Computed values

DFT-r2SCAN gives a Pb substitutional on Hf in monoclinic hafnia (spin-polarized, total moment 1 μB at charge state -1 and 0 μB at charge state -2) (remark: one charge is never the lowest (negative U); such energies were too low in their lab check) a vertical PL energy, conduction band electron captured by the defect at q = -1 of 1.26 eV and a vertical photoionisation energy for electron release from charge state -2 of 3.13 eV.